Simulation summary

With r2SCAN+rVV10, we obtain for Ta7Fe6 (space group R-3m) a volume per atom of 14.7 Å3/atom.